formula  space group  expt.  theory  bulk elastic modulus [GPa]
Ta2VN3  P-6, hexagonal  -  PET-OMat-S (machine-learned potential)  282
wurtzite ZnO  P63mc  bulk modulus = 139 GPa (wurtzite, low-temperature limit)  SevenNet-l3i5+D3(BJ) (machine-learned potential)  138
InGaAsSb  Pmm2, orthorhombic  -  DFT-LDA  57
TaNbC2  P4/mmm  -  RPBE  307
Sc2BN3  C2/m, monoclinic  -  PET-OMAD-S (machine-learned potential)  134
CsKMgSe2  P-4m2, tetragonal  -  DFT (r2SCAN)  26
MoWN2  P3m1, trigonal  -  PET-OMAD-S (machine-learned potential)  359
Rb6ScAlO6  Cm, monoclinic  -  SevenNet-l3i5 (machine-learned potential)  32
Cd2MgZnSe4  P2221, orthorhombic  -  MACE-MPA-0 (machine-learned potential)  44
MgCdAl4O8  F-43m  -  DFT (r2SCAN)  202
fcc elemental ruthenium  -  Ru (P63/mmc): bulk modulus = 320.8 GPa (298 K, isothermal)  AM05  347
ST12 germanium  -  bulk modulus = 76 GPa (Ge-III, st12, pressure derivative fixed at 5, compression)  PW91  52
Zr2HfCN2  P3m1, trigonal  -  MACE-MPA-0 (machine-learned potential)  259
B2 ScCu  Pm-3m  -  PET-OMAD-S (machine-learned potential)  90
Ge11C  Cm, monoclinic  -  PET-OMAD-S (machine-learned potential)  72
Sn3Ge7C2  Cm, monoclinic  -  PET-OMAD-S (machine-learned potential)  73